First-principles data

Formula; Symmetry; Case; Theory; Remark; Result
tetragonal LiCa2NSe; P4/mmm; Ge atom occupying a N lattice site (GeN), substituted fraction x = 1/8; PBEsol; doubtful; "net spin magnetisation per cell 0.333 μB; largest single-site spin moment (m_max) 0.073 μB"
MgAl2O4; Cmcm; Re substituting for Mg, 1 in 6; r2SCAN; -; net spin magnetisation per cell 1 μB
tetragonal Zr3GeO8; I-42m; Re atom occupying a Ge lattice site (ReGe), substituted fraction x = 1/4; PBEsol; -; net spin magnetisation per cell 1 μB
rhombohedral PtNi3O6; R3; Au atom occupying a Ni lattice site (AuNi) (site 3 of 3), substituted fraction x = 1/12; PBEsol; -; "net spin magnetisation per cell 1 μB; largest single-site spin moment (m_max) 1.285 μB"